Crystal & Space group & System & Method & Cell volume per atom [Å3/atom] \\
\hline
BiNa₂SeTe₃Y & Pm, monoclinic & +1% biaxial strain in the (010) plane & PBEsol & 30.4 \\
ordered Ge₀.₅Si₀.₅C & P4̄m2, tetragonal & +2.4% biaxial strain in the (001) plane & r²SCAN & 11.5 \\